DFT results

Formula	System	Method	Remark	log₁₀ of the reaction probability per gas-surface collision at 300 °C, without blocking by the layer
reaction Ru(MeCp)2* → Ru(cyclo[C(CH2)CHCHCHCH])(MeCp)* + H* on Ru(0001) precovered with 7.5 CO per nm²	1.59 nm² of surface per periodic cell	harmonic transition-state theory on r2SCAN+rVV10//rev-vdW-DF2	the same calculation in rev-vdW-DF2 missed its lab check on clean surfaces' barriers; any barrier to entering the layer is left out; may be too fast, as any rise to the separated fragments isn't counted	0.0
dissociation of adsorbed MoO2Br2 into adsorbed MoO2Br and Br on CO-precovered Mo(110) (10.7 CO per nm²)	1.12 nm² of surface per periodic cell	harmonic transition-state theory on optB88-vdW//rev-vdW-DF2	the same calculation in rev-vdW-DF2 missed its lab check on clean surfaces' barriers; the saddle has no imaginary mode on a rigid slab; any barrier to entering the layer is left out; may be too fast, as any rise to the separated fragments isn't counted	-2.6
reaction Ir(CH2CHCHCH2)(Cp)* → Ir(CH2CHCHCH2)* + (Cp)* on Ir(211) precovered with 7.7 NH per nm²	1.82 nm² of surface per periodic cell	harmonic transition-state theory on rev-vdW-DF2	this method missed its lab check on clean surfaces' barriers; any barrier to entering the layer is left out; may be too fast, as any rise to the separated fragments isn't counted	-0.1
reaction RhCp(CO)2* → Rh(cyclo[CCHCHCHCH])(CO)2* + H* on Rh(211) precovered with 11.2 H per nm²	1.78 nm² of surface per periodic cell	harmonic transition-state theory on optB88-vdW//rev-vdW-DF2	the same calculation in rev-vdW-DF2 missed its lab check on clean surfaces' barriers; the barrier may be too low, as DFT didn't follow the whole path; DFT didn't follow the whole path; the saddle is mainly another motion than the bond's breaking; may be too fast, as any rise to the separated fragments isn't counted	0.0